DFT results

Calculations on an F atom (bonded to W; one of 3 alike) of intact adsorbed WF6 on amorphous HfO2 bearing 6.7 fluorine atoms per square nanometer (adsorbate coverage of 0.84 per nm²) with r²SCAN+rVV10 (remark: one small patch, and a learned potential made the glass; the surface is metastable, as it has a lower form; a bond of the surface opens) yield a bonded F–W distance of 1.84 Å and a vertical distance above the highest heavy atom of the adsorbate-free surface of 0.4 Å.